Computed values

Formula  Symmetry  Case  Theory  Remark  Result
Ta  Fd-3m  -  WC  doubtful: it includes the strain energy of another functional's geometry  energy relative to the Cccm structure 11.66 meV/atom
cubic BiHgBaCs  F-43m  -  PET-MAD-S 1.6 (machine-learned potential)  -  volume 42.0 Å³ per atom
CuGaSb  I4mm  -  rVV10  -  volume 20.5 Å³ per atom
orthorhombic WUB4  Cmmm  -  AM05+SOC  -  calculated band gap 0.00 eV
TiMoCo3Pt3  P-4m2  -  DFT (r2SCAN)  doubtful  volume 13.7 Å³ per atom
orthorhombic CrTe5  Cmmm  -  DFT (LDA)  -  density of states within about 0.2 eV of the Fermi level 0.375 states/eV per atom; spin polarisation near the Fermi level 13.23 %; largest spin moment on one atom 3.640 μB
trigonal Mo2NbHfN4  P-3m1  P-3m1 order with 0% unlike pairs  AM05  -  density of states within about 0.4 eV of the Fermi level 0.458 states/eV per atom
orthorhombic In2NiIr2Nb3Mg  Amm2  -  DFT (PBEsol)  without LO-TO splitting  top optical phonon 335 cm⁻¹
cubic GaNiCr4S8  F-43m  -  DFT (PBEsol)  -  energy of formation -0.71 eV per atom
Pt4AuNi5  P4/mmm  no spin  hybrid DFT (HSE06)  doubtful: it includes the strain energy of another functional's geometry  energy relative to the ferromagnetic start 647.3 meV per Ni atom
monoclinic NiCo2Ru  Cm  +4.5% biaxial strain in the (010) plane  OFR2  -  density of states within about 0.2 eV of the Fermi level 1.279 states/eV per atom; mean Fermi velocity 2.587 10⁵ m/s; spin polarisation near the Fermi level -35.30 %; largest spin moment on one atom 1.773 μB
monoclinic Pt2Ta2S6TeSe  Cm  -  TM  -  density of states within about 0.4 eV of the Fermi level 0.408 states/eV per atom